DFT results

According to r²SCAN, LaCrFeP₂ [I4̄m2] has a lanthanum 5d occupation number per atom of 2.2, a lanthanum 4f occupation number per atom of 0.2, a barycentre of the filled part of the La 4f band referenced to the Fermi energy of -2.07 eV, a chromium 3d occupation number per atom of 5.2, a barycentre of the filled part of the Cr 3d band referenced to the Fermi energy of -2.49 eV and an iron 3d occupation number per atom of 6.9.

At the r2SCAN+rVV10 level, Cu2ZnSI2 [Cmc21] shows a copper 3d occupation number per atom of 9.8, a centre of gravity of the occupied Cu 3d states with respect to the top of the valence band of -1.71 eV, a zinc 3d occupation number per atom of 10, a centre of gravity of the occupied Zn 3d states with respect to the top of the valence band of -7.49 eV, a sulfur 3p occupation number per atom of 5.1 and a centre of gravity of the occupied S 3p states with respect to the top of the valence band of -4.02 eV.

At the r²SCAN level, ScPtGa₂ [Cmcm] shows a gallium 4p occupation number per atom of 2.4 and a barycentre of the filled part of the Ga 4p band referenced to the Fermi energy of -3.51 eV.

At the r2SCAN+rVV10 level, Sr₂BiTe [Cmcm] shows a tellurium 5p occupation number per atom of 5.4 and a barycentre of the filled part of the Te 5p band referenced to the Fermi energy of -2.72 eV.

According to r²SCAN, RbMnO4 [Pnma] has a rubidium 4p occupation number per atom of 6.0, a centre of gravity of the occupied Rb 4p states with respect to the top of the valence band of -7.73 eV, a manganese 3d occupation number per atom of 4.7, a centre of gravity of the occupied Mn 3d states with respect to the top of the valence band of -4.08 eV, an oxygen 2p occupation number per atom of 4.6 and a centre of gravity of the occupied O 2p states with respect to the top of the valence band of -1.90 eV.

At the r2SCAN+rVV10 level, CaFe(NO)(CN)₅·4H₂O [P1̄] shows a nitrogen 2p occupation number per atom of 3.5, a centre of gravity of the occupied N 2p states with respect to the top of the valence band of -2.66 eV, a hydrogen 1s occupation number per atom of 0.3 and a centre of gravity of the occupied H 1s states with respect to the top of the valence band of -6.68 eV.

According to r2SCAN+rVV10, BaAg₃Bi₂ [C2/m] has a barium 5p occupation number per atom of 6.0, a barycentre of the filled part of the Ba 5p band referenced to the Fermi energy of -14.07 eV, a silver 4d occupation number per atom of 9.9, a barycentre of the filled part of the Ag 4d band referenced to the Fermi energy of -4.79 eV, a bismuth 6s occupation number per atom of 1.8 and a barycentre of the filled part of the Bi 6s band referenced to the Fermi energy of -11.07 eV.

According to r²SCAN, Ti₃BiH [Pm3̄m] has a titanium 3d occupation number per atom of 3.1, a barycentre of the filled part of the Ti 3d band referenced to the Fermi energy of -1.49 eV, a bismuth 6s occupation number per atom of 1.6, a barycentre of the filled part of the Bi 6s band referenced to the Fermi energy of -12.23 eV, a bismuth 6p occupation number per atom of 3.8 and a barycentre of the filled part of the Bi 6p band referenced to the Fermi energy of -4.06 eV.

At the r²SCAN level, Sc₃CoGa₃Sn₂ [P6̄2m] shows a gallium 4p occupation number per atom of 2.4, a barycentre of the filled part of the Ga 4p band referenced to the Fermi energy of -3.90 eV, a tin 5s occupation number per atom of 1.3, a barycentre of the filled part of the Sn 5s band referenced to the Fermi energy of -8.21 eV, a tin 5p occupation number per atom of 3.1 and a barycentre of the filled part of the Sn 5p band referenced to the Fermi energy of -3.14 eV.

At the r2SCAN+rVV10 level, C₁₆H₁₉NO₂ [C2] shows a nitrogen 2p occupation number per atom of 3.9 and a centre of gravity of the occupied N 2p states with respect to the top of the valence band of -6.87 eV.

According to r²SCAN, Ti2Ir2GaAl [P-6m2] has a gallium 4p occupation number per atom of 2.5, a barycentre of the filled part of the Ga 4p band referenced to the Fermi energy of -3.82 eV, an aluminum 3p occupation number per atom of 2.3 and a barycentre of the filled part of the Al 3p band referenced to the Fermi energy of -3.64 eV.

According to r²SCAN, GdPdIn₂ [Cmcm] has an indium 5s occupation number per atom of 1.1, a barycentre of the filled part of the In 5s band referenced to the Fermi energy of -6.04 eV, an indium 5p occupation number per atom of 2.2 and a barycentre of the filled part of the In 5p band referenced to the Fermi energy of -2.79 eV.

According to r²SCAN, CaYNb₂O₇ [Imma] has an yttrium 4d occupation number per atom of 1.1, a centre of gravity of the occupied Y 4d states with respect to the top of the valence band of -5.32 eV, a niobium 4d occupation number per atom of 2.6, a centre of gravity of the occupied Nb 4d states with respect to the top of the valence band of -6.33 eV, an oxygen 2p occupation number per atom of 5.0 and a centre of gravity of the occupied O 2p states with respect to the top of the valence band of -5.27 eV.

According to r²SCAN, Bi₂PdO₄ [Pbca] has an oxygen 2p occupation number per atom of 5.0 and a centre of gravity of the occupied O 2p states with respect to the top of the valence band of -3.58 eV.

At the r2SCAN+U level, SrAcVO₄ [I4mm] shows an oxygen 2p occupation number per atom of 5.0 and a centre of gravity of the occupied O 2p states with respect to the top of the valence band of -3.61 eV.

According to r²SCAN, Pd₈Cu₂Se [Immm] has a palladium 4d occupation number per atom of 9.3, a barycentre of the filled part of the Pd 4d band referenced to the Fermi energy of -2.55 eV, a copper 3d occupation number per atom of 9.8, a barycentre of the filled part of the Cu 3d band referenced to the Fermi energy of -1.85 eV, a selenium 4p occupation number per atom of 4.0 and a barycentre of the filled part of the Se 4p band referenced to the Fermi energy of -6.00 eV.

According to r2SCAN+U, Cr3W(PO4)6 [P1] has a chromium 3d occupation number per atom of 3.9, a centre of gravity of the occupied Cr 3d states with respect to the top of the valence band of -3.32 eV, a tungsten 5d occupation number per atom of 3.0, a centre of gravity of the occupied W 5d states with respect to the top of the valence band of -6.01 eV, a phosphorus 3p occupation number per atom of 1.0 and a centre of gravity of the occupied P 3p states with respect to the top of the valence band of -5.59 eV.

At the r²SCAN level, β-Zn2P2O7 [C2/m] shows a zinc 3d occupation number per atom of 10, a centre of gravity of the occupied Zn 3d states with respect to the top of the valence band of -4.12 eV, a phosphorus 3p occupation number per atom of 1.1, a centre of gravity of the occupied P 3p states with respect to the top of the valence band of -5.97 eV, an oxygen 2p occupation number per atom of 5.1 and a centre of gravity of the occupied O 2p states with respect to the top of the valence band of -3.44 eV.

According to r²SCAN, Ho₇Rh₃ [P6₃mc] has a holmium 5d occupation number per atom of 2.0, a barycentre of the filled part of the Ho 5d band referenced to the Fermi energy of -1.96 eV, a rhodium 4d occupation number per atom of 8.4 and a barycentre of the filled part of the Rh 4d band referenced to the Fermi energy of -2.83 eV.

According to r2SCAN+rVV10, Sr₂La₄Bi₃O₂ [I4/mmm] has a bismuth 6p occupation number per atom of 4.1, a barycentre of the filled part of the Bi 6p band referenced to the Fermi energy of -2.47 eV, an oxygen 2p occupation number per atom of 4.8 and a barycentre of the filled part of the O 2p band referenced to the Fermi energy of -4.99 eV.

According to r²SCAN, BaZrO₃ [Imma] has a barium 5p occupation number per atom of 5.9, a centre of gravity of the occupied Ba 5p states with respect to the top of the valence band of -10.62 eV, a zirconium 4d occupation number per atom of 1.8, a centre of gravity of the occupied Zr 4d states with respect to the top of the valence band of -2.70 eV, an oxygen 2p occupation number per atom of 5.1 and a centre of gravity of the occupied O 2p states with respect to the top of the valence band of -1.65 eV.

At the r2SCAN+rVV10 level, BaS₂ [I4/mcm] shows a barium 5p occupation number per atom of 6.0, a centre of gravity of the occupied Ba 5p states with respect to the top of the valence band of -12.74 eV, a sulfur 3p occupation number per atom of 4.8 and a centre of gravity of the occupied S 3p states with respect to the top of the valence band of -2.86 eV.

According to r²SCAN, La₂Pt₄AuGa₃ [P4̄m2] has a gold 5d occupation number per atom of 9.6, a barycentre of the filled part of the Au 5d band referenced to the Fermi energy of -4.79 eV, a gallium 4s occupation number per atom of 1.2, a barycentre of the filled part of the Ga 4s band referenced to the Fermi energy of -6.82 eV, a gallium 4p occupation number per atom of 2.1 and a barycentre of the filled part of the Ga 4p band referenced to the Fermi energy of -3.46 eV.

At the r²SCAN level, CoGe₂ [C2/m] shows a cobalt 3d occupation number per atom of 8.0, a barycentre of the filled part of the Co 3d band referenced to the Fermi energy of -1.93 eV, a germanium 4s occupation number per atom of 1.5, a barycentre of the filled part of the Ge 4s band referenced to the Fermi energy of -8.63 eV, a germanium 4p occupation number per atom of 2.7 and a barycentre of the filled part of the Ge 4p band referenced to the Fermi energy of -4.23 eV.